Simulation summary

formula; functional; remark; refractive index (1550 nm)
a-AsSeS (atomic ratio As:Se:S = 27:65:8); r²SCAN with HSE06's shift; a learned potential made the glass; 2.770
a-SbTeSe (atomic ratio Sb:Te:Se = 40:39:21); r²SCAN with HSE06's shift; a learned potential made the glass; 4.355